Simulation summary

crystal  space group  system  functional  theoretical band gap Eg [eV]
Cu2Cd0.75Zn0.25GeS4  Pmn21  statistically disordered mixed crystal  HSE06 hybrid DFT  1.70